Task: estimate the r2SCAN+U result for FeAl(PO4)2 (P1, #1).
Answer: net spin moment 0.00 μB/atom

Task: estimate the r2SCAN+D4 result for C3S2Cl3F (P-1, #2).
Answer: formation energy -0.25 eV atom⁻¹

Q: What does r2SCAN+rVV10 give for Li4CaAs2 (R-3m, #166)?
A: The bulk modulus B is 43 GPa.

Q: What does HSE06 hybrid DFT give for Li3TaS4 (I-43m, #217)?
A: The volume per atom is 19.5 A^3/atom.

Task: estimate the r2SCAN meta-GGA result for Li3Ni2In3O8 (F222, #22).
Answer: D_calc 6.15 g/cm3, energy above the lowest-energy combination of other phases 27 meV atom⁻¹ and cohesive energy Ec 4.47 eV atom⁻¹

Q: What does DFT (PBE) give for CrTiV3N5 (Amm2, #38)?
A: The shear modulus μ is 246 GPa and the modulus of elasticity in tension is 588 GPa.

Q: What does r2SCAN meta-GGA give for TcN (P63mc, #186) (spin-unpolarized)?
A: The formation energy is 0.00 eV atom⁻¹.

Q: What does r2SCAN meta-GGA give for ordered Ba0.5Sr0.5Fe2O4 (P21, #4)?
A: The maximum on-site magnetic moment is 3.50 μB, the magnetisation μ0M is 0.00 T and the energy change from FM to the most stable non-FM ordering is -431 meV per magnetic atom.

Task: estimate the r2SCAN meta-GGA result for EuSbO4 (P21/c, #14) (remark: the magnetic order is undecided).
Answer: maximum on-site magnetic moment 5.93 μB, magnetisation μ0M 0.91 T and energy change from FM to the most stable non-FM ordering 1 meV per magnetic atom

Q: What does r2SCAN+U give for Li6FeCl8 (Fm-3m, #225)?
A: The formation energy is -1.89 eV atom⁻¹.

Q: What does HSE06 hybrid DFT give for K2Be(SO4)2 (C2, #5)?
A: The calculated band-gap energy is 7.25 eV.

Q: What does r2SCAN meta-GGA give for Li2PtO3 (C2/m, #12)?
A: The D_calc is 7.67 g/cm3, the energy above the lowest-energy combination of other phases is -78 meV atom⁻¹ and the cohesive energy Ec is 4.39 eV atom⁻¹.

Q: What does r2SCAN+U give for Tl3CoCl6 (R-3, #148)?
A: The net spin moment is 0.22 μB/atom.

Task: estimate the r2SCAN+D4 result for PCl7 (P-421m, #113).
Answer: formation energy -0.65 eV atom⁻¹

Task: estimate the r2SCAN+U result for AgMn3O6 (C2/m, #12).
Answer: volume per atom 11.7 A^3/atom

Q: What does r2SCAN meta-GGA give for monoclinic MoO2 (P21/c)?
A: The calculated band-gap energy is 0.00 eV.

Q: What does r2SCAN+U give for Cs2CaCoO4 (Pmn21, #31)?
A: The maximum on-site magnetic moment is 2.98 μB, the magnetisation μ0M is 0.00 T and the energy change from FM to the most stable non-FM ordering is -3 meV per magnetic atom.

Task: estimate the r2SCAN+rVV10 result for NdC4SeI (P-3m1) (remark: 4f levels left out).
Answer: calculated band-gap energy 0.00 eV

Task: estimate the r2SCAN meta-GGA result for LiRuSe2 (Cm) (no spin).
Answer: D_calc 5.65 g/cm3, cohesive energy Ec 3.82 eV atom⁻¹ and DOS(EF) 1.138 per eV per atom

Q: What does DFT (PBE) give for LaTaO4 (P2/c, #13)?
A: The net spin moment is 0.00 μB/atom.

Task: estimate the r2SCAN+rVV10 result for KFe3CuAs4 (P2, #3).
Answer: formation energy -0.13 eV atom⁻¹

Task: estimate the r2SCAN+rVV10 result for NaCrTe2 (P-3m1, #164).
Answer: D_calc 5.30 g/cm3, energy above the lowest-energy combination of other phases -52 meV atom⁻¹ and cohesive energy Ec 3.23 eV atom⁻¹

Task: estimate the r2SCAN+U result for Mg3MnO4 (Pm-3m, #221).
Answer: maximum on-site magnetic moment 4.15 μB, magnetisation μ0M 0.00 T and energy change from FM to the most stable non-FM ordering -79 meV per magnetic atom

Task: estimate the r2SCAN meta-GGA result for ZrNi2Be2Si (P-62m, #189).
Answer: bulk modulus B 168 GPa